Mo₈Re₄PdSb₂ (I4/mmm) by DFT-r2SCAN => volumetric mass density 12.56 g/cm³, E_coh per atom 5.54 eV atom⁻¹, D(E_F) 0.653 per eV per atom
CuHgBeInTe₄ (I4̄) by DFT-HSE06 => computed direct gap E_g^dir 1.16 eV, volumetric mass density 6.38 g/cm³
V₂Sb₂O₇ (P2₁/c) by r2SCAN+U => modulus of rigidity 27 GPa, Young's modulus 67 GPa
Sm4RhSn4 (Pnma), (120) surface by DFT-r2SCAN => work function φ 3.4 eV
Li₂NpGe₂ (I4/mmm) by DFT-r2SCAN => formation energy -0.5 eV atom⁻¹
In₄SiTe₃Se (Pa3̄) by r2SCAN+rVV10 => net magnetic moment μ 0.0 μB/atom
BaGa2Te4 (I422) by DD-r2SCANH with spin-orbit coupling => smallest vertical gap relative to the band gap E_g, both from DD-r2SCANH 0.60 eV
ScIn₅GaAl₅TeS₁₇ (P1) by DFT-HSE06 => computed VBM–CBM gap 2.4 eV
CuAsTe (P2₁/m) by DFT-r2SCAN => formation energy 0.0 eV atom⁻¹
Ca₄Lu₂O₇ (R3̄m) by DFT-r2SCAN => volumetric mass density 5.89 g/cm³, energy relative to competing phases 42 meV/atom, E_coh per atom 6.26 eV atom⁻¹
MnFe₂S₄ (I4̄) by DFT-r2SCAN => volumetric mass density 3.28 g/cm³, energy relative to competing phases 47 meV/atom, E_coh per atom 4.15 eV atom⁻¹
FeB (Pnma), (410) surface by DFT-r2SCAN => surface energy γ 2.1 J m-2
LiSr₂SbTe (P6₃/mmc) by r2SCAN+rVV10 => bulk modulus B 37 GPa
Hf2SnO6 (P42/mnm) by DFT-HSE06 => computed VBM–CBM gap 4.7 eV
Ag₂Te (I4₁32) by DFT-HSE06 => computed direct gap E_g^dir 0.69 eV
LaAcN2 (Pmm2) by DFT-HSE06 => computed direct gap E_g^dir 1.24 eV, computed band gap with SOC 0.87 eV